Task: estimate the r2SCAN+rVV10 result for a-Al$_{0.8}$Mg$_{0.14}$Ta$_{0.06}$O$_{1.49}$ (remark: a learned potential made the glass).
Answer: harmonic specific heat at 100 K 0.207 J g⁻¹ K⁻¹, harmonic specific heat at 150 K 0.359 J g⁻¹ K⁻¹, harmonic specific heat at 200 K 0.493 J g⁻¹ K⁻¹, harmonic specific heat at 250 K 0.603 J g⁻¹ K⁻¹, harmonic specific heat at 300 K 0.689 J g⁻¹ K⁻¹ and harmonic specific heat at 400 K 0.807 J g⁻¹ K⁻¹

Q: What does DFT-HSE06 give for a germanium dopant on an aluminum site in a-Al$_{0.25}$Si$_{0.125}$O$_{0.625}$ (mean value for the sites sampled) (remark: this method failed its lab check; a learned potential made the glass; HSE06 spreads holes too much in silica)?
A: The (+/0) defect level above the top of the valence band is 3.72 eV, the (+/0) defect level below the bottom of the conduction band is 2.02 eV, the (0/−) defect level above the top of the valence band is 3.23 eV, the (0/−) defect level below the bottom of the conduction band is 2.51 eV, the (+/−) defect level above the top of the valence band is 3.47 eV and the (+/−) defect level below the bottom of the conduction band is 2.26 eV.

Task: estimate the r2SCAN+rVV10 result for a-Si$_{0.75}$Y$_{0.25}$O$_{1.875}$ (remark: a learned potential made the glass).
Answer: high-frequency dielectric constant ε$_∞$ 2.58 and total static dielectric constant 7.21

Q: What does r2SCAN+rVV10 give for a-Ti$_{0.62}$Pb$_{0.38}$O$_{1.62}$ (remark: a learned potential made the glass; this method failed its lab check; its conductivities tend to be low)?
A: The 100 K thermal conductivity by the Allen-Feldman (AF) method is 0.322 W/m-K, the 150 K thermal conductivity by the Allen-Feldman (AF) method is 0.455 W/m-K, the 200 K thermal conductivity by the Allen-Feldman (AF) method is 0.552 W/m-K, the 250 K thermal conductivity by the Allen-Feldman (AF) method is 0.621 W/m-K, the 400 K thermal conductivity by the Allen-Feldman (AF) method is 0.733 W/m-K and the 500 K thermal conductivity by the Allen-Feldman (AF) method is 0.767 W/m-K.

Task: estimate the r2SCAN+rVV10 result for a-Hf$_{0.7}$Ta$_{0.16}$Si$_{0.14}$O$_{2.08}$ (remark: a learned potential made the glass).
Answer: high-frequency dielectric constant ε$_∞$ 4.12 and total static dielectric constant 16.9

Q: What does r2SCAN+rVV10 give for a-Al$_{0.3}$Si$_{0.3}$Mg$_{0.26}$P$_{0.14}$O$_{1.66}$ (remark: a learned potential made the glass; this method failed its lab check; its conductivities tend to be low)?
A: The 100 K thermal conductivity by the Allen-Feldman (AF) method is 0.468 W/m-K, the 150 K thermal conductivity by the Allen-Feldman (AF) method is 0.675 W/m-K, the 200 K thermal conductivity by the Allen-Feldman (AF) method is 0.821 W/m-K, the 250 K thermal conductivity by the Allen-Feldman (AF) method is 0.924 W/m-K, the 400 K thermal conductivity by the Allen-Feldman (AF) method is 1.10 W/m-K and the 500 K thermal conductivity by the Allen-Feldman (AF) method is 1.15 W/m-K.

Task: estimate the r2SCAN+rVV10 result for a-Hf$_{0.55}$Zr$_{0.26}$Ti$_{0.19}$O$_2$ (remark: a learned potential made the glass).
Answer: density 7.47 g/cm^3

Q: What does r2SCAN+rVV10 give for a-Ti$_{0.6}$Si$_{0.2}$La$_{0.14}$Hf$_{0.06}$O$_{1.93}$ (remark: a learned potential made the glass; this method failed its lab check; its conductivities tend to be low)?
A: The 600 K thermal conductivity by the Allen-Feldman (AF) method is 1.11 W/m-K.